Al3MgGe (P4/nmm) by r2SCAN, from the optical spectrum → plasma energy of the free electrons 6.91 eV
Ru6Ti5Sb3 (R3m), wavelength: 633, thickness: 10 by r2SCAN, from the optical spectrum → plasma energy of the free electrons 1.03 eV
Bi5Hg2Li5 (P4/mmm) by r2SCAN+rVV10, from the optical spectrum → plasma energy of the free electrons 6.81 eV
Hg2BaLi3 (P6/mmm), wavelength: 555, thickness: 10 by PBEsol, from the optical spectrum → plasma energy of the free electrons 4.43 eV
YSe2S (Cmcm) by r2SCAN+rVV10, from the optical spectrum → plasma energy of the free electrons 7.11 eV
Rh2HfCa (Fm-3m) by r2SCAN, from the optical spectrum → plasma energy of the free electrons 4.89 eV
Zr2Se2S (C2/m) by r2SCAN, from the optical spectrum → plasma energy of the free electrons 3.83 eV
HfRbSe2 (R-3m) by r2SCAN+rVV10, from the optical spectrum → plasma energy of the free electrons 3.69 eV
Tl4NbMoS4 (Pm), wavelength: 633, thickness: 10 by r2SCAN, from the optical spectrum → plasma energy of the free electrons 5.34 eV
YScSe2 (P63/mmc) by r2SCAN, from the optical spectrum → plasma energy of the free electrons 3.20 eV
SrGa3Ge (I4mm), wavelength: 800, thickness: 10 by PBEsol, from the optical spectrum → plasma energy of the free electrons 5.28 eV
Cd8Ag5Pd3 (P4/mmm) by r2SCAN, from the optical spectrum → plasma energy of the free electrons 7.76 eV
BiCaI (P4/nmm) by r2SCAN, from the optical spectrum → plasma energy of the free electrons 5.22 eV
Cd2Hg (I4/mmm) by r2SCAN, from the optical spectrum → plasma energy of the free electrons 8.01 eV
DyBaS2 (Fd-3m), wavelength: 555, thickness: 200 by PBEsol, from the optical spectrum → plasma energy of the free electrons 4.27 eV
YZnSi (P63/mmc) by r2SCAN+rVV10, from the optical spectrum → plasma energy of the free electrons 4.40 eV
Hg3Mg4P2 (I4/mmm) by r2SCAN, from the optical spectrum → plasma energy of the free electrons 6.05 eV
MgN6 (P6_3/m), wavelength: 800, thickness: 10 by PBEsol, from the optical spectrum → plasma energy of the free electrons 2.19 eV
PtBa2K2 (R3m) by r2SCAN+rVV10, from the optical spectrum → plasma energy of the free electrons 2.74 eV
Nb3CP (Cmcm) by r2SCAN, from the optical spectrum → plasma energy of the free electrons 4.50 eV
In4Pt4Na (R-3m) by r2SCAN, from the optical spectrum → plasma energy of the free electrons 5.56 eV
LiMgGe (F-43m) by r2SCAN, from the optical spectrum → plasma energy of the free electrons 5.31 eV
Sn2Nb (Fddd) by r2SCAN+rVV10, from the optical spectrum → plasma energy of the free electrons 3.29 eV
1T-SiTe2 (P-3m1) by r2SCAN+rVV10, from the optical spectrum → plasma energy of the free electrons 3.50 eV
AlCu2Mg (Fm-3m), wavelength: 250, thickness: 10 by PBEsol, from the optical spectrum → plasma energy of the free electrons 7.74 eV
CaAu2 (Imma) by r2SCAN, from the optical spectrum → plasma energy of the free electrons 5.34 eV
Tl2Pd6B (Fm-3m) by r2SCAN, from the optical spectrum → plasma energy of the free electrons 4.13 eV
ScUC2 (R-3m), wavelength: 633, thickness: 10 by PBEsol, from the optical spectrum → plasma energy of the free electrons 2.86 eV
RhRu2TcB6 (P-6m2), wavelength: 633, thickness: 10 by r2SCAN, from the optical spectrum → plasma energy of the free electrons 3.85 eV
ZnC2 (P-6m2) by r2SCAN+rVV10, from the optical spectrum → plasma energy of the free electrons 5.04 eV
PtCa2SiI (R3m), wavelength: 633, thickness: 10 by r2SCAN, from the optical spectrum → plasma energy of the free electrons 3.50 eV
RhCaSi (Pnma) by r2SCAN, from the optical spectrum → plasma energy of the free electrons 3.47 eV